Task: estimate the r2SCAN+rVV10 result for Ca3As2 [R-3c].
Answer: modulus of elasticity in shear 18.0 GPa, Young's modulus E 47.0 GPa, Poisson ratio (ν) 0.31, ρ 2.92 g cm⁻³, bulk modulus B 40.0 GPa and universal anisotropy index A^U 0.18
Experimentally, Ca3As2 (phase not stated) has a density of 3.03 g/cm³.